First-principles data

Q: What does r²SCAN give for tetragonal ZrNb2Si2 [No. 127]?
A: The enthalpy of formation is -0.8 eV/atom.